First-principles data

bare TiN(100) compared with a-Si₃N₄ terminated by 4.3 NH₂ and 4.3 NH groups per nm², initial uptake of bis(cyclopentadienyl)ruthenium after the inhibitor trimethoxy(propyl)silane (100 Pa; a full layer wherever it stays), precursor at 10 Pa
functional: transition-state theory on r2SCAN+rVV10 (no better than guessing on published processes)
remark: this method missed its lab check on sticking probabilities; first steps on ideal surfaces, not a film's selectivity; one patch of a glass that a learned potential made; the limits are for a further step that takes 1 s or no time; the slab has a lower form; this approach missed its lab check on selectivity
lower-bound estimate of the decadic logarithm of the uptake-rate ratio of TiN(100) to Si₃N₄ at 150 °C: 1.5
lower-bound estimate of the decadic logarithm of the uptake-rate ratio of TiN(100) to Si₃N₄ at 250 °C: 11.1
lower-bound estimate of the decadic logarithm of the uptake-rate ratio of TiN(100) to Si₃N₄ at 350 °C: 9.5
upper bound on log10(r_TiN(100)/r_Si₃N₄) at 150 °C: 3.8
upper bound on log10(r_TiN(100)/r_Si₃N₄) at 250 °C: 16.0
upper bound on log10(r_TiN(100)/r_Si₃N₄) at 350 °C: 13.6